1. Ti impurity in Cu at T = 750 K: r²SCAN GB segregation free energy -0.410 eV, segregation energy at the most favorable site -0.527 eV, change in crystal volume due to one solute atom 5.16 Å³
2. Hg impurity in Al at T = 600 K: r²SCAN GB segregation free energy -0.417 eV, segregation energy at the most favorable site -0.595 eV, change in crystal volume due to one solute atom 7.31 Å³
3. S impurity in Cu at T = 700 K: r²SCAN GB segregation free energy -0.949 eV, segregation energy at the most favorable site -1.27 eV, change in crystal volume due to one solute atom 3.91 Å³
4. Ge impurity in Ag at T = 400 K: r²SCAN GB segregation free energy -0.255 eV, segregation energy at the most favorable site -0.431 eV, change in crystal volume due to one solute atom 0.09 Å³
5. Fe in Pt at 550 K: r²SCAN GB segregation free energy 0.061 eV, segregation energy at the most favorable site -0.118 eV, change in crystal volume due to one solute atom -2.26 Å³
6. Pb impurity in Cu at T = 850 K: r²SCAN GB segregation free energy -0.839 eV, segregation energy at the most favorable site -1.33 eV, change in crystal volume due to one solute atom 14.3 Å³
7. Ta impurity in Cu at T = 400 K: r²SCAN GB segregation free energy -0.627 eV, segregation energy at the most favorable site -0.716 eV, change in crystal volume due to one solute atom 7.86 Å³
8. Ir impurity in Cu at T = 700 K: r²SCAN GB segregation free energy -0.122 eV, segregation energy at the most favorable site -0.261 eV, change in crystal volume due to one solute atom 3.79 Å³
9. Cu impurity in Pt at T = 550 K: r²SCAN GB segregation free energy 0.085 eV, segregation energy at the most favorable site -0.037 eV, change in crystal volume due to one solute atom -3.27 Å³
10. Cd impurity in Al at T = 600 K: r²SCAN GB segregation free energy -0.363 eV, segregation energy at the most favorable site -0.544 eV, change in crystal volume due to one solute atom 7.15 Å³
11. Ni in Ag at 900 K: r²SCAN GB segregation free energy -0.265 eV, segregation energy at the most favorable site -0.306 eV, change in crystal volume due to one solute atom -7.26 Å³
12. Cu impurity in Ag at T = 600 K: r²SCAN GB segregation free energy -0.185 eV, segregation energy at the most favorable site -0.310 eV, change in crystal volume due to one solute atom -5.38 Å³
13. Cl in Ag at 550 K: r²SCAN GB segregation free energy -0.489 eV, segregation energy at the most favorable site -0.677 eV, change in crystal volume due to one solute atom 6.50 Å³
14. Hf impurity in Ni at T = 600 K: r²SCAN GB segregation free energy -0.950 eV, segregation energy at the most favorable site -1.10 eV, change in crystal volume due to one solute atom 9.13 Å³
15. K impurity in Ag at T = 400 K: r²SCAN GB segregation free energy -0.838 eV, segregation energy at the most favorable site -0.980 eV, change in crystal volume due to one solute atom 15.1 Å³
16. Na in Al at 900 K: r²SCAN GB segregation free energy -0.818 eV, segregation energy at the most favorable site -0.920 eV, change in crystal volume due to one solute atom 9.49 Å³